- hexagonal PdRbCsGe2 (space group No. 187): DFT-HSE06 electron effective mass 0.36 m_e
- Ca6As3P (space group Cm): DFT (LDA) (remark: doubtful) electron effective mass 0.64 m_e
- trigonal BiMgNaI6 (space group No. 149): DFT-HSE06 (remark: doubtful) electron effective mass 0.87 m_e
- rhombohedral Hg2Mg3SeTe4 (space group No. 160), +1% biaxial strain in the (0001) plane: DFT-r2SCAN electron effective mass 0.08 m_e
- cubic Cs3SO4H (space group No. 215), +2% uniaxial strain along [111]: DFT-r2SCAN electron effective mass 0.53 m_e
- Cs2ScI5 (space group P4/mmm): MS-PBEl electron effective mass 3.07 m_e
- orthorhombic Hg2Cd3S5 (space group No. 44), +0.75% biaxial strain in the (001) plane: DFT-PBEsol (remark: doubtful: the gap is so narrow that the bands may be inverted) electron effective mass 0.04 m_e
- monoclinic AlFeLa2O6 (space group No. 12), +3% biaxial strain in the (001) plane: DFT-PBEsol (remark: doubtful) electron effective mass 2.27 m_e
- rhombohedral Pb7Se3Te4 (space group No. 166), -1.6% uniaxial strain along [0001]: DFT-r2SCAN electron effective mass 0.15 m_e
- cubic perovskite barium metasilicate: DFT (LDA) electron effective mass 0.24 m_e
- triclinic Cd2Pb4O4BrCl3 (space group No. 1), +1.5% biaxial strain in the (010) plane: r2SCAN+rVV10 electron effective mass 0.48 m_e
- chalcopyrite silver gallium telluride: DFT-r2SCAN electron effective mass 0.08 m_e